Formula; Theory; E_f [eV atom⁻¹]
L21 ScCu₂Al; PBE; -0.42